Simulation summary

crystal, system, functional, remark, thermochemical threshold energy at 0 K [eV]
the gas-phase dissociative electron attachment e⁻ + AsH2Et → AsHEt⁻ + H, -, r2SCAN-D4//ωB97X-D3(BJ), not checked against measurements, 2.09
the gas-phase dissociative electron attachment e⁻ + Ir(allyl)(CO) → Ir(CO) + allyl⁻, -, PBE0-D3(BJ)//ωB97X-D3(BJ), not checked against measurements, 2.55
"dissociative (e,2e) reaction of gas-phase GeH2F leading to neutral GeH2 and the F⁺ ion", -, CCSD(T)//ωB97X-D3(BJ), not checked against measurements, 21.52
gas-phase dissociative ionization e⁻ + AlEt3 → AlEt2 + C2H5⁺ + 2 e⁻, -, PBE0-D3(BJ)//ωB97X-D3(BJ), not checked against measurements, 11.25
gas-phase dissociative ionization e⁻ + ZnHPh → ZnH⁺ + Ph + 2 e⁻, -, PBE0-D3(BJ)//ωB97X-D3(BJ), not checked against measurements, 11.30
the gas-phase dissociative ionization e⁻ + CClI3 → CClI2⁺ + I + 2 e⁻, -, ωB97M-V//ωB97X-D3(BJ), -, 9.19
"dissociative (e,2e) reaction of gas-phase BOF leading to neutral BO and the F⁺ ion", -, CCSD(T)//ωB97X-D3(BJ), not checked against measurements, 24.17
gas-phase ion-pair formation e⁻ + Ni(CO)3(NCMe) → Ni(CO)3⁻ + MeCN⁺ + e⁻, NCMe: acetonitrile, r2SCAN-D4//ωB97X-D3(BJ), not checked against measurements; the double hybrid and the other functionals disagree, 11.02
the gas-phase dissociative electron attachment e⁻ + MoCl5(NMe3) → MoCl4(NMe3) + Cl⁻, -, B2GP-PLYP-D3(BJ)//ωB97X-D3(BJ), not checked against measurements, -1.76
gas-phase dissociative ionization e⁻ + GaMe2(NCO) → GaMe2 + NCO⁺ + 2 e⁻, -, B2GP-PLYP-D3(BJ)//ωB97X-D3(BJ), not checked against measurements, 16.55
gas-phase dissociative ionization e⁻ + Mo(MeCp) → Mo + MeCp⁺ + 2 e⁻, -, CCSD(T)//ωB97X-D3(BJ), not checked against measurements; a ground state's spin is unsure, 10.36
gas-phase dissociative ionization e⁻ + PH2Me → PH2 + CH3⁺ + 2 e⁻, -, PBE0-D3(BJ)//ωB97X-D3(BJ), not checked against measurements, 12.95